Calculated properties

Pt₂Cu₃ (space group P4/mmm); PET-OMat-S (machine-learned potential); shear modulus (Hill average) 55.36 GPa; Young's modulus (Hill average) 150.4 GPa; elastic constant C11 269.0 GPa; elastic constant C12 121.5 GPa; elastic constant C13 160.5 GPa; elastic constant C33 184.1 GPa